| compound | system | theory | remark | result |
|---|---|---|---|---|
| amorphous In-Ga-Zn oxide (In:Ga:Zn = 2:3:1) | Ga atom (bonded to 4 O; 3.29 Å from the defect) at an O vacancy holding two H (charge +2; as one H on metal and a hydroxyl; the missing O was bonded to 1 In, 2 Ga and 1 Zn; nearest metals Ga at 1.8 Å, Ga at 2.3 Å, In at 2.4 Å, Zn at 2.8 Å and Ga at 3.4 Å) | LAK on r²SCAN geometries | such values missed their lab check; a learned potential made the glass; the sign means little, as η is near 1 | quadrupole coupling C_Q of ⁷¹Ga 17.4 MHz |
| amorphous Ga-Zn-O with Ga:Zn = 1:5 | Ga atom (bonded to 4 O; 2.86 Å from the defect) at an O vacancy holding one H (charge -1; as H on metal; the missing O was bonded to 2 Ga and 1 Zn; nearest metals Ga at 1.6 Å, Zn at 2.0 Å, Ga at 2.9 Å, Zn at 3.0 Å and Zn at 3.3 Å) | r²SCAN | such values missed their lab check; a learned potential made the glass; metals trap two of the electrons, and in HSE06 such forms are almost never as stable as charge +1; the sign means little, as η is near 1 | quadrupole coupling C_Q of ⁷¹Ga -23.5 MHz; field-gradient asymmetry η 0.92 |
| Ga₂O₃ in the amorphous phase | Ga atom (bonded to 4 O and 1 H; to 4 O without the defect; 1.90 Å from the defect) at an O vacancy with one H 2.3 Å away (charge -1; as H on metal; the missing O was bonded to 3 Ga; the metals nearest to the vacant site are Ga at 1.0 Å, Ga at 1.7 Å, Ga at 3.0 Å, Ga at 3.5 Å and Ga at 3.6 Å) | r²SCAN | such values missed their lab check; a learned potential made the glass; metals trap two of the electrons; includes a lasting rearrangement of the glass | quadrupole coupling C_Q of ⁷¹Ga -19.3 MHz; field-gradient asymmetry η 0.49 |
| amorphous In-Ga-O with In:Ga = 1:5 | Ga atom (bonded to 4 O; 3.89 Å from the defect) at an O vacancy (charge 0; the missing O was bonded to 1 In and 2 Ga; nearest metals Ga at 1.4 Å, In at 1.7 Å, Ga at 2.6 Å, Ga at 3.5 Å and Ga at 3.5 Å) | r²SCAN | such values missed their lab check; a learned potential made the glass; includes a lasting rearrangement of the glass; the sign means little, as η is near 1 | quadrupole coupling C_Q of ⁷¹Ga 14.3 MHz; field-gradient asymmetry η 0.90 |
| amorphous Ga-Zn oxide (Ga:Zn = 2:1) | Ga atom (bonded to 4 O; 3.70 Å from the defect) at an O vacancy holding one H (charge +1; as H on metal; the missing O was bonded to 2 Ga and 2 Zn; nearest metals Ga at 2.2 Å, Zn at 2.4 Å, Ga at 2.4 Å, Zn at 2.6 Å and Ga at 3.5 Å) | LAK on r²SCAN geometries | such values missed their lab check; a learned potential made the glass; the sign means little, as η is near 1 | quadrupole coupling C_Q of ⁷¹Ga 13.6 MHz |
| amorphous Ga-Zn-O with Ga:Zn = 5:1 | Ga atom (bonded to 4 O; 3.80 Å from the defect) at an O vacancy holding one H (charge +1; as H on metal; the missing O was bonded to 3 Ga and 1 Zn; nearest metals Ga at 1.7 Å, Ga at 2.1 Å, Ga at 2.3 Å, Zn at 2.8 Å and Ga at 3.5 Å) | HSE06 on r²SCAN geometries | such values missed their lab check; a learned potential made the glass | quadrupole coupling C_Q of ⁷¹Ga -19.5 MHz |
| amorphous In-Ga-O with In:Ga = 1:1 | Ga atom (bonded to 4 O; 3.07 Å from the defect) at interstitial H (charge -1; as H on metal; nearest metals Ga at 1.5 Å, In at 2.0 Å, In at 2.8 Å, Ga at 3.1 Å and In at 3.5 Å) | r²SCAN | such values missed their lab check; a learned potential made the glass; usually not the lowest form at this charge | quadrupole coupling C_Q of ⁷¹Ga 14.7 MHz; field-gradient asymmetry η 0.44 |
| amorphous Ga-Zn oxide (Ga:Zn = 1:1) | Ga atom (bonded to 4 O; 2.50 Å from the defect) at an O vacancy (charge 0; the missing O was bonded to 2 Ga and 1 Zn; nearest metals Zn at 1.5 Å, Ga at 1.6 Å, Ga at 2.5 Å, Zn at 3.0 Å and Ga at 3.3 Å) | HSE06 on r²SCAN geometries | such values missed their lab check; a learned potential made the glass | quadrupole coupling C_Q of ⁷¹Ga 20.3 MHz |
| amorphous In-Ga-O with In:Ga = 2:1 | Ga atom (bonded to 4 O; 2.38 Å from the defect) at an O vacancy holding two H (charge +2; as one H on metal and a hydroxyl; the missing O was bonded to 4 In; nearest metals In at 2.1 Å, In at 2.2 Å, In at 2.5 Å, In at 2.6 Å and Ga at 3.6 Å) | LAK on r²SCAN geometries | such values missed their lab check; a learned potential made the glass | quadrupole coupling C_Q of ⁷¹Ga 21.0 MHz |
| amorphous In-Ga-O with In:Ga = 1:2 | Ga atom (bonded to 4 O; 2.84 Å from the defect) at interstitial H (charge +1; as a hydroxyl; nearest metals Ga at 2.3 Å, Ga at 2.7 Å, In at 2.7 Å, Ga at 2.8 Å and Ga at 2.9 Å) | HSE06 on r²SCAN geometries | such values missed their lab check; a learned potential made the glass; includes a lasting rearrangement of the glass | quadrupole coupling C_Q of ⁷¹Ga 23.7 MHz |
| amorphous In-Ga oxide (In:Ga = 3:1) | Ga atom (bonded to 6 O at 1.93 to 2.16 Å), defect-free, quenched sample 8 | HSE06 on r²SCAN geometries | such values missed their lab check; a learned potential made the glass | quadrupole coupling C_Q of ⁷¹Ga 20.6 MHz |
| amorphous phase of In-Ga-Zn-O with 3:2:1 cation stoichiometry | Ga atom (bonded to 4 O at 1.81 to 1.90 Å), defect-free, quenched sample 3 | r²SCAN | such values missed their lab check; a learned potential made the glass; the sign means little, as η is near 1 | quadrupole coupling C_Q of ⁷¹Ga -13.6 MHz; field-gradient asymmetry η 0.96 |
| amorphous In-Ga-Zn oxide (In:Ga:Zn = 1:3:2) | Ga atom (bonded to 4 O; 3.98 Å from the defect) at an O vacancy (charge 0; the missing O was bonded to 3 Ga; nearest metals Ga at 1.6 Å, Ga at 2.5 Å, Zn at 2.6 Å, Ga at 2.6 Å and Ga at 3.3 Å) | r²SCAN | such values missed their lab check; a learned potential made the glass | quadrupole coupling C_Q of ⁷¹Ga 19.4 MHz; field-gradient asymmetry η 0.87 |
| amorphous In-Ga-Zn oxide (In:Ga:Zn = 1:4:1) | Ga atom (bonded to 4 O; 3.32 Å from the defect) at an O vacancy (charge 0; the missing O was bonded to 2 Ga and 1 Zn; nearest metals Zn at 1.3 Å, Ga at 1.5 Å, Ga at 2.9 Å, Ga at 3.2 Å and Ga at 3.3 Å) | LAK on r²SCAN geometries | such values missed their lab check; a learned potential made the glass | quadrupole coupling C_Q of ⁷¹Ga -22.1 MHz |
| amorphous phase of In-Ga-Zn-O with 1:1:4 cation stoichiometry | Ga atom (bonded to 4 O; 1.84 Å from the defect) at an O vacancy (charge +2; the missing O was bonded to 1 Ga and 3 Zn; nearest metals Ga at 1.8 Å, Zn at 2.0 Å, Zn at 2.3 Å, Zn at 2.5 Å and Ga at 2.9 Å) | r²SCAN | such values missed their lab check; a learned potential made the glass | quadrupole coupling C_Q of ⁷¹Ga -23.2 MHz; field-gradient asymmetry η 0.80 |
| amorphous phase of In-Ga-Zn-O with 1:2:1 cation stoichiometry | Ga atom (bonded to 5 O; 3.37 Å from the defect) at an O vacancy with one H 3.9 Å away (charge -1; as H on metal; the missing O was bonded to 2 Ga and 1 Zn; the metals nearest to the vacant site are Ga at 1.3 Å, Ga at 2.1 Å, In at 2.1 Å, Ga at 3.3 Å and Ga at 3.4 Å) | LAK on r²SCAN geometries | such values missed their lab check; a learned potential made the glass; metals trap two of the electrons, and in HSE06 such forms are almost never as stable as charge +1; the sign means little, as η is near 1 | quadrupole coupling C_Q of ⁷¹Ga -18.3 MHz |